Simulation summary

1. complex of hydrogen with silicon-site platinum close to where Si3N4 meets (001)-oriented Si, 3.9 Å into the Si from interface 1: HSE06 hybrid DFT (remark: one site in one model) net magnetic moment (spin only) in charge state 0 1 μ_B, largest atomic Hirshfeld spin population, on Pt, charge state 0 0.21 μ_B
2. interstitial Si near the interface of HfO2/SiO2 on Si(001), 1.3 Å into the amorphous HfO2 from interface 2, the first interface of SiO2 with HfO2, bonded to 1 Hf + 3 O at charge +2, bonded to 3 O + 1 Si at charge 0: HSE06 hybrid DFT (remark: one site in one model; its depth differs with its charge) net magnetic moment (spin only) in charge state +2 0.00 μ_B, d_min of the Si atom (bond to O, q = +2) 1.618 Å, IAO partial charge on Si (charge state +2) 1.09 e
3. V_O–NH complex near the o-HfO2(100)/a-SiO2 interface, 0.3 Å into the orthorhombic HfO2 from interface 1: HSE06 hybrid DFT (remark: one site in one model; the passivant doesn't stay bonded at the defect; its depth differs with its charge) net magnetic moment (spin only) in charge state +4 0.00 μ_B
4. C vacancy near the 4H-SiC/nitrided SiO2 interface, polar faces, 6.4 Å into the 4H-SiC from interface 1, the Si face, (0001), of 4H-SiC against nitrided SiO2, at a site bonded to 4 Si: HSE06 hybrid DFT (remark: one site in one model) net magnetic moment (spin only) in charge state 0 0.00 μ_B, smallest Si-Si interatomic distance across the vacant site (charge state 0) 2.64 Å
5. Zn on Al's site near the interface of amorphous Al2O3 on amorphous InGaZnO4, 4.9 Å into the amorphous Al2O3 from interface 2, at a site bonded to 5 O: HSE06 hybrid DFT (remark: one site in one model) net magnetic moment (spin only) in charge state +1 0.00 μ_B, d_min of the Zn atom (bond to O, q = +1) 1.853 Å, IAO partial charge on Zn (charge state +1) 1.56 e
6. Sn_Ga near the interface of an a-SiO2 layer on a-InGaZnO4 (model #2), 3.5 Å into the amorphous InGaZnO4 from interface 1, at a site bonded to 4 O: HSE06 hybrid DFT (remark: one site in one model) net magnetic moment (spin only) in charge state +1 0.00 μ_B, d_min of the Sn atom (bond to O, q = +1) 1.958 Å, IAO partial charge on Sn (charge state +1) 1.74 e
7. N_3≡Ge configuration, Ge substituting for the dangling-bond Ga, near the interface of SiO2 on the polar Al0.25Ga0.75N faces, 0.6 Å into the Al0.25Ga0.75N from interface 1, the metal face, (0001), of Al0.25Ga0.75N against SiO2: HSE06 hybrid DFT (remark: one site in one model) net magnetic moment (spin only) in charge state -1 1 μ_B, d_min of the Ge atom (bond to N, q = -1) 2.020 Å, IAO partial charge on Ge (charge state -1) 0.66 e, largest atomic Hirshfeld spin population, on Ga, charge state -1 0.52 μ_B